When nitrogen substituting for sulfur (N_S) in InP3Rb6S14 (#15) (8f site at (0.13, 0.39, 0.24)) is calculated with r2SCAN+rVV10 with HSE06 band edges, the transition level above valence band (+1/0) is 0.37 eV, the transition level below conduction band (+1/0) is 2.69 eV, the transition level above valence band (0/-1) is 1.53 eV and the transition level below conduction band (0/-1) is 1.53 eV.

When O on F's site in rhombohedral LaOF (R-3m) is calculated with r2SCAN with HSE06 band edges (remark: further charges may be stable), the transition level above valence band (0/-1) is 1.23 eV and the transition level below conduction band (0/-1) is 4.62 eV.